formula	functional	remark	result
Gd₃Si₅/GaAs(001) metal-semiconductor junction	r2SCAN with HSE06 band edges	this method failed a lab check: a barrier's change between two contacts on one III–V crystal; this method failed a lab check: a barrier's change between two nitrides or other such compounds on Si or Ge; 4f levels left out	n-type Schottky barrier height 0.170 eV; p-type Schottky barrier height 1.06 eV
Dy₂O₃(110) covered by TaO₂(100)	r2SCAN+rVV10 with HSE06 band edges	this method failed a lab check: a barrier's change between two metals on one substrate; 4f levels left out	n-type Schottky barrier height 1.69 eV; p-type Schottky barrier height 3.80 eV
CdAs₂(100) covered by Ag(110), fit 3	r2SCAN+rVV10 with HSE06 band edges	this method failed a lab check: a barrier's change between two metals on one substrate	n-type Schottky barrier height 0.148 eV; p-type Schottky barrier height 0.762 eV
Th₃P₄(110) covered by ZrB₂(101̄1)	r2SCAN+rVV10 with HSE06 band edges	this method failed a lab check: a barrier's change between two metals on one substrate	n-type Schottky barrier height -0.250 eV; p-type Schottky barrier height 0.797 eV
P63/mmc Mg(10-10) on Pnma GdAlO3(110)	r2SCAN+rVV10 with HSE06 band edges	this method failed a lab check: a barrier's change between two metals on one substrate; 4f levels left out	n-type Schottky barrier height 2.12 eV; p-type Schottky barrier height 4.71 eV
hexagonal CdS(112̄0) covered by CoSi(100)	r2SCAN+rVV10 with HSE06 band edges	this method failed a lab check: a barrier's change between two metals on one substrate	n-type Schottky barrier height 0.299 eV; p-type Schottky barrier height 1.89 eV
P6/mmm LaCu2(10-11) on R-3m Ba3V2O8(01-12)	r2SCAN+rVV10 with HSE06 band edges	this method failed a lab check: a barrier's change between two metals on one substrate	n-type Schottky barrier height 0.551 eV; p-type Schottky barrier height 4.79 eV
Pm-3m HfIr3(110) on Fd-3m La2Hf2O7(110)	r2SCAN+rVV10 with HSE06 band edges	this method failed a lab check: a barrier's change between two metals on one substrate	n-type Schottky barrier height 2.22 eV; p-type Schottky barrier height 3.68 eV
Ho₂O₃(110) covered by Au(100)	r2SCAN+rVV10 with HSE06 band edges	this method failed a lab check: a barrier's change between two metals on one substrate; 4f levels left out	n-type Schottky barrier height 3.08 eV; p-type Schottky barrier height 2.46 eV
ScTaO₄(010) covered by TaC(100)	r2SCAN+rVV10 with HSE06 band edges	this method failed a lab check: a barrier's change between two metals on one substrate	n-type Schottky barrier height 0.818 eV; p-type Schottky barrier height 4.97 eV
interface between Al₃Sc(111) and SrF₂(111) (fluorite structure)	r2SCAN+rVV10 with HSE06 band edges	-	n-type Schottky barrier height 2.35 eV
BiNbO₄(010) covered by Ag(111)	r2SCAN+rVV10 with HSE06 band edges	this method failed a lab check: a barrier's change between two metals on one substrate	n-type Schottky barrier height 1.73 eV; p-type Schottky barrier height 2.41 eV
TaC(100)–ML ZrSe₂ interface	r2SCAN+rVV10 with HSE06 band edges	this method failed a lab check: a barrier's change between two contacts, against spectra	n-type Schottky barrier height 0.220 eV; p-type Schottky barrier height 0.822 eV
Bi₂Se₃O₁₀(110) covered by Al(111)	r2SCAN+rVV10 with HSE06 band edges	this method failed a lab check: a barrier's change between two metals on one substrate	n-type Schottky barrier height 1.42 eV; p-type Schottky barrier height 3.28 eV
Hf₂Si/SiGe(001) metal-semiconductor junction	r2SCAN with HSE06 band edges	-	n-type Schottky barrier height 0.534 eV; p-type Schottky barrier height 0.501 eV
P-3m1 PtSe2(0001) on Pnnm Bi2O2S(110)	r2SCAN+rVV10 with HSE06 band edges	this method failed a lab check: a barrier's change between two metals on one substrate	n-type Schottky barrier height 0.807 eV; p-type Schottky barrier height 0.530 eV
Cu₂CdGeSe₄(001) covered by Au(100)	r2SCAN+rVV10 with HSE06 band edges	this method failed a lab check: a barrier's change between two metals on one substrate	n-type Schottky barrier height 0.0966 eV; p-type Schottky barrier height 0.731 eV
BaO₂H₂(011) covered by Ti₅Si₄(100)	r2SCAN+rVV10 with HSE06 band edges	this method failed a lab check: a barrier's change between two metals on one substrate	n-type Schottky barrier height 2.31 eV; p-type Schottky barrier height 4.17 eV
interface between Ru(0001) and ZrO₂(100) (polar orthorhombic hafnia structure)	r2SCAN+rVV10 with HSE06 band edges	-	n-type Schottky barrier height 1.72 eV
Pm-3m LuPd(110) on F-43m AlP(110)	r2SCAN+rVV10 with HSE06 band edges	this method failed a lab check: a barrier's change between two metals on one substrate	n-type Schottky barrier height 0.551 eV; p-type Schottky barrier height 1.71 eV
MgF₂(100) covered by CuAl₂(101)	r2SCAN+rVV10 with HSE06 band edges	this method failed a lab check: a barrier's change between two metals on one substrate	n-type Schottky barrier height 2.33 eV; p-type Schottky barrier height 7.30 eV
hexagonal CdS(0001)A covered by Mg(0001)	r2SCAN+rVV10 with HSE06 band edges	this method failed a lab check: a barrier's change between two metals on one substrate	n-type Schottky barrier height 0.160 eV; p-type Schottky barrier height 2.03 eV
Fm-3m CoSi2(111) on I4/mmm Li2CN2(101)	r2SCAN+rVV10 with HSE06 band edges	this method failed a lab check: a barrier's change between two metals on one substrate	n-type Schottky barrier height 2.61 eV; p-type Schottky barrier height 2.31 eV
a-Ca₀.₈B₀.₂O₁.₁/GaN gate stack	r2SCAN with hybrid band edges	a learned potential made the glass; this method failed a lab check: barrier for electrons	conduction-band offset ΔEc (Ca₀.₈B₀.₂O₁.₁ relative to GaN) 1.48 eV